ZrNbTi2Si4 (Pmm2), at 10 GPa by DFT-PBEsol -> density of states N(E) averaged over approximately E$_F$ ± 0.2 eV 0.515 states/eV per atom
tetragonal ReWO$_6$ (P4/mmm), constrained to the WMoO$_6$ lattice by DFT-PBE -> density of states N(E) averaged over approximately E$_F$ ± 0.2 eV 0.168 states/eV per atom
trigonal ordered Si$_{0.5}$Ge$_{0.25}$Sn$_{0.25}$ (P3m1) by RPBE -> density of states N(E) averaged over approximately E$_F$ ± 0.2 eV 0.191 states/eV per atom
Co7Cu (C2/m), +1% uniaxial strain along [001] by DFT-PBEsol -> density of states N(E) averaged over approximately E$_F$ ± 0.2 eV 1.078 states/eV per atom, spin polarisation in the vicinity of the Fermi level -71.76 %, maximum local spin moment 1.672 μ_B, E(ε) − E(0) 0.475 meV per atom, applied uniaxial stress (σ > 0 for tension) 1.752 GPa
tetragonal VHfLi$_2$O$_4$ (P4/mmm) by WC -> density of states N(E) averaged over approximately E$_F$ ± 0.2 eV 0.257 states/eV per atom, spin polarisation in the vicinity of the Fermi level 46.43 %, maximum local spin moment 1.598 μ_B
rhombohedral HfTiCN (R$\bar{3}$m), +2% uniaxial strain parallel to [11$\bar{2}$0] by DFT (r2SCAN) -> density of states N(E) averaged over approximately E$_F$ ± 0.2 eV 0.318 states/eV per atom, E(ε) − E(0) 5.962 meV per atom, applied uniaxial stress (σ > 0 for tension) 8.712 GPa
trigonal BiSnCuCo (P3m1) by WC -> density of states N(E) averaged over approximately E$_F$ ± 0.2 eV 0.685 states/eV per atom, mean carrier speed at the Fermi energy 4.536 10⁵ m/s
W$_2$TaS$_5$Se, ultrathin sheet by PW91 -> density of states N(E) averaged over approximately E$_F$ ± 0.2 eV 0.359 states/eV per atom
C54 TiSi2 (Fddd), +1.5% uniaxial strain along [100] by DFT (r2SCAN) -> density of states N(E) averaged over approximately E$_F$ ± 0.2 eV 0.346 states/eV per atom
rhombohedral Ga$_2$SbCl (R$\bar{3}$m) by DFT (r2SCAN) -> density of states N(E) averaged over approximately E$_F$ ± 0.2 eV 0.409 states/eV per atom, mean carrier speed at the Fermi energy 6.033 10⁵ m/s
D022 Ni$_3$Ta by TPSS -> density of states N(E) averaged over approximately E$_F$ ± 0.2 eV 0.375 states/eV per atom, mean carrier speed at the Fermi energy 4.395 10⁵ m/s
ScB3N4 (Pmm2) by DFT (LDA) -> density of states N(E) averaged over approximately E$_F$ ± 0.2 eV 0.180 states/eV per atom
tetragonal SnNbPb$_2$O$_6$ (P4/mmm) by DFT-PBEsol -> density of states N(E) averaged over approximately E$_F$ ± 0.2 eV 0.360 states/eV per atom
orthorhombic WTiO$_5$ (Amm2), +3.6% (001) biaxial strain by DFT-PBEsol (remark: doubtful: the average over energy may be far from the value at the Fermi level itself, and can even change the other way) -> density of states N(E) averaged over approximately E$_F$ ± 0.2 eV 0.091 states/eV per atom
tetragonal CuZrSi$_2$ (P4/nmm), -2% (001) biaxial strain by revPBE -> density of states N(E) averaged over approximately E$_F$ ± 0.2 eV 0.385 states/eV per atom
In2Bi2Te3 (R-3m) by DFT (LDA) -> density of states N(E) averaged over approximately E$_F$ ± 0.2 eV 0.313 states/eV per atom
hexagonal close-packed Ru, biaxially strained by +2.25% in the (0001) plane, cell otherwise fixed by DFT (r2SCAN) -> density of states N(E) averaged over approximately E$_F$ ± 0.2 eV 0.802 states/eV per atom, mean carrier speed at the Fermi energy 6.744 10⁵ m/s, E(ε) − E(0) 30.51 meV per atom, half-trace of the in-plane stress tensor (compression negative) 15.61 GPa
AlCNi3 (Pm-3m), -2.25% biaxial strain in the (001) plane by DFT-PBE -> density of states N(E) averaged over approximately E$_F$ ± 0.2 eV 0.415 states/eV per atom, E(ε) − E(0) 15.74 meV per atom, half-trace of the in-plane stress tensor (compression negative) -10.66 GPa
orthorhombic Bi$_2$Ag$_2$Au (Cmce), biaxially strained by +2.4% in the (100) plane, cell otherwise fixed by DFT-PBEsol (remark: doubtful) -> density of states N(E) averaged over approximately E$_F$ ± 0.2 eV 0.427 states/eV per atom
trigonal GaCuSeTe (P3m1) by PBEsol+D3(BJ) -> density of states N(E) averaged over approximately E$_F$ ± 0.2 eV 0.531 states/eV per atom
MnFeCoPd (Amm2), -1.5% biaxial strain in the (001) plane by DFT-PBE -> density of states N(E) averaged over approximately E$_F$ ± 0.2 eV 0.849 states/eV per atom, spin polarisation in the vicinity of the Fermi level -60.44 %, maximum local spin moment 3.545 μ_B, E(ε) − E(0) 5.773 meV per atom, half-trace of the in-plane stress tensor (compression negative) -4.655 GPa
orthorhombic SnIn$_2$AgAu$_4$ (Pmm2), -0.75% uniaxial strain parallel to [100] by DFT (LDA) -> density of states N(E) averaged over approximately E$_F$ ± 0.2 eV 0.326 states/eV per atom
tetragonal FeTe by DFT (LDA) -> density of states N(E) averaged over approximately E$_F$ ± 0.2 eV 0.669 states/eV per atom, mean carrier speed at the Fermi energy 3.264 10⁵ m/s, spin polarisation in the vicinity of the Fermi level 28.81 %, maximum local spin moment 2.354 μ_B; vs lab value: ordered moment = 2.3 μB (for Fe, approximate)
MoReTe4 (P-6m2) by rev-vdW-DF2 -> density of states N(E) averaged over approximately E$_F$ ± 0.2 eV 0.616 states/eV per atom, spin polarisation in the vicinity of the Fermi level 16.40 %, maximum local spin moment 0.374 μ_B